Calculated properties

With PET-OMat-S (machine-learned potential), we obtain for hexagonal MoP [P6$_3$/mmc, #194] (biaxially strained by -2% in the (0001) plane) an E$_{strain}$ of 8.576 meV/atom and a mean biaxial stress (tension positive) of -4.911 GPa.

With PET-OMat-S (machine-learned potential), we obtain for tetragonal Hf$_8$NiCo$_3$ [P4/mmm, #123] (biaxially strained by +1.5% in the (001) plane) an E$_{strain}$ of 4.269 meV/atom and a mean biaxial stress (tension positive) of 2.629 GPa.

Calculations on zincblende BeS (biaxially strained by +2% in the (001) plane) with SevenNet-l3i5 (machine-learned potential) yield an E$_{strain}$ of 4.740 meV/atom and a mean biaxial stress (tension positive) of 2.573 GPa.

Calculations on hexagonal Sc$_3$CoGa$_3$Ge$_2$ [P$\bar{6}$2m, #189] (uniaxially strained by +1.5% along [1$\bar{1}$00]) with PET-MAD-S 1.6 (machine-learned potential) yield an E$_{strain}$ of 1.549 meV/atom and a uniaxial stress σ (positive in tension) of 2.035 GPa.

Calculations on orthorhombic TaW$_3$Se$_8$ [Pmm2, #25] (biaxially strained by -1.6% in the (010) plane) with rev-vdW-DF2 yield an E$_{strain}$ of 7.502 meV/atom and a mean biaxial stress (tension positive) of -3.664 GPa.

Calculations on IrIn6O12 [R-3] (+1% uniaxial strain along [0001], other dimensions held) with MACE-MPA-0+D3(BJ) (machine-learned potential) yield an E$_{strain}$ of 0.867 meV/atom and a uniaxial stress σ (positive in tension) of 2.185 GPa.

Calculations on monoclinic Sn$_8$S$_4$SeTe$_3$ [C2/m, #12] (+2% axial strain along [001] at fixed cross-section) with PBEsol yield an E$_{strain}$ of 2.836 meV/atom and a uniaxial stress σ (positive in tension) of 1.713 GPa.

With MEAM (force field), we obtain for A15 V$_3$Co (uniaxially strained by +2% along [110]) an E$_{strain}$ of 2.958 meV/atom and a uniaxial stress σ (positive in tension) of 3.681 GPa.

Calculations on monoclinic Ga$_4$AlSb$_5$ [Cm, #8] (uniaxially strained by -0.75% along [0001]) with PBEsol (remark: doubtful: it relaxed to a cell whose proportions differ from the given one's by over 8%) yield an E$_{strain}$ of 0.504 meV/atom and a uniaxial stress σ (positive in tension) of -0.702 GPa.

With rev-vdW-DF2, we obtain for rhombohedral Sb$_2$Sc$_2$Se$_3$Te$_3$ [R3m, #160] (biaxially strained by -1% in the (0001) plane) an E$_{strain}$ of 1.692 meV/atom and a mean biaxial stress (tension positive) of -0.930 GPa.

Calculations on tetragonal La$_2$InO$_2$ [I4/mmm, #139] (biaxially strained by -0.8% in the (001) plane) with PBEsol yield an E$_{strain}$ of 0.903 meV/atom and a mean biaxial stress (tension positive) of -0.651 GPa.

With MACE-MPA-0 (machine-learned potential), we obtain for Ta3VCo2 [Fmm2] (+1.5% uniaxial strain along [001]) an E$_{strain}$ of 2.040 meV/atom and a uniaxial stress σ (positive in tension) of 2.883 GPa.

With MACE-MPA-0 (machine-learned potential), we obtain for rhombohedral Eu$_3$SnZnTe$_5$ [R3m, #160] (biaxially strained by +3% in the (0001) plane) an E$_{strain}$ of 9.927 meV/atom and a mean biaxial stress (tension positive) of 1.589 GPa.

Calculations on chalcopyrite ZnSnP2 [I-42d] (+3% biaxial strain in the (110) plane, other dimensions held) with PBEsol yield an E$_{strain}$ of 20.24 meV/atom and a mean biaxial stress (tension positive) of 4.665 GPa.

With PET-OMat-S (machine-learned potential), we obtain for anatase TiO$_2$ [I4$_1$/amd, #141] (biaxially strained by -1% in the (001) plane) an E$_{strain}$ of 2.050 meV/atom and a mean biaxial stress (tension positive) of -2.721 GPa.

With r2SCAN, we obtain for Cu4ZnHgSn2Se6Te2 [Cm] (+3% uniaxial strain along [010]) an E$_{strain}$ of 3.841 meV/atom and a uniaxial stress σ (positive in tension) of 1.662 GPa.

Calculations on monoclinic LaYTa$_2$O$_8$ [P2, #3] (sheared by +1.2% between the [010] and [001] axes) with CHGNet 0.3.0 (machine-learned potential) yield an E$_{strain}$ of 0.256 meV/atom and a τ$_{shear}$ of 0.509 GPa.

Calculations on tetragonal SiGe$_7$ [P$\bar{4}$m2, #115] (uniaxially strained by +1.5% along [001]) with Tersoff (force field) yield an E$_{strain}$ of 1.774 meV/atom and a uniaxial stress σ (positive in tension) of 1.694 GPa.

Calculations on 87R-SiC [R3m] (-1.2% biaxial strain in the (11-20) plane) with r2SCAN yield an E$_{strain}$ of 5.428 meV/atom and a mean biaxial stress (tension positive) of -7.126 GPa.

With EAM (force field), we obtain for tetragonal WAl$_8$ [I4/mmm, #139] (biaxially strained by -1% in the (001) plane) (remark: doubtful: it relaxed to a cell whose proportions differ from the given one's by over 8%) an E$_{strain}$ of 1.030 meV/atom and a mean biaxial stress (tension positive) of -1.012 GPa.

Calculations on rhombohedral Ga$_5$Al$_2$P$_3$Sb$_4$ [R3m, #160] ((0001)-plane biaxial strain: +3%, cell clamped out of plane) with MACE-MPA-0 (machine-learned potential) yield an E$_{strain}$ of 18.99 meV/atom and a mean biaxial stress (tension positive) of 3.695 GPa.

With PET-MAD-S 1.6 (machine-learned potential), we obtain for Sc6AsN5 [P31m] (+1% biaxial strain in the (0001) plane, other dimensions held) an E$_{strain}$ of 2.783 meV/atom and a mean biaxial stress (tension positive) of 2.753 GPa.

Calculations on cubic Li$_2$AuSb [F$\bar{4}$3m, #216] (+1.5% axial strain along [110] at fixed cross-section) with SevenNet-l3i5 (machine-learned potential) yield an E$_{strain}$ of 0.848 meV/atom and a uniaxial stress σ (positive in tension) of 0.970 GPa.

Calculations on Ga2Te5 [I4/m] (+2.25% shear strain between [001] and [100]) with AM05 yield an E$_{strain}$ of 0.871 meV/atom and a τ$_{shear}$ of 0.378 GPa.

Calculations on SnGeSi8 [Imm2] (+2% uniaxial strain along [001]) with r2SCAN yield an E$_{strain}$ of 3.235 meV/atom and a uniaxial stress σ (positive in tension) of 2.445 GPa.

With PET-OMAD-S+D3(BJ) (machine-learned potential), we obtain for C13H10N4Te5 [C2] (+1.5% biaxial strain in the (010) plane, other dimensions held) (remark: doubtful: it relaxed to a cell whose proportions differ from the given one's by over 8%) an E$_{strain}$ of 0.594 meV/atom and a mean biaxial stress (tension positive) of 0.387 GPa.

With MACE-MPA-0 (machine-learned potential), we obtain for cubic UNi$_5$ [F$\bar{4}$3m, #216] (biaxially strained by +3% in the (001) plane) an E$_{strain}$ of 15.45 meV/atom and a mean biaxial stress (tension positive) of 6.133 GPa.

With SevenNet-l3i5 (machine-learned potential), we obtain for CoPt [P-3m1] (+1% biaxial strain in the (0001) plane, other dimensions held) (remark: doubtful: it relaxed to a cell whose proportions differ from the given one's by over 8%) an E$_{strain}$ of 5.347 meV/atom and a mean biaxial stress (tension positive) of 5.843 GPa.

Calculations on orthorhombic BaTiO$_3$ (sheared by +1.5% between the [010] and [100] axes) with r2SCAN yield an E$_{strain}$ of 1.133 meV/atom and a τ$_{shear}$ of 1.857 GPa.

With PET-MAD-S 1.6 (machine-learned potential), we obtain for monoclinic Pd$_2$CoSn$_4$ [C2/m, #12] (biaxially strained by +3% in the (001) plane) an E$_{strain}$ of 10.96 meV/atom and a mean biaxial stress (tension positive) of 2.954 GPa.

With CHGNet 0.3.0 (machine-learned potential), we obtain for Nb2Mo5W5 [P2/c] (+1% biaxial strain in the (001) plane) an E$_{strain}$ of 2.054 meV/atom and a mean biaxial stress (tension positive) of 1.990 GPa.

Calculations on trigonal SrCu$_2$GeS$_4$ [P3$_2$21, #154] (uniaxially strained by +4.5% along [11$\bar{2}$0]) with SevenNet-l3i5 (machine-learned potential) yield an E$_{strain}$ of 7.802 meV/atom and a uniaxial stress σ (positive in tension) of 2.636 GPa.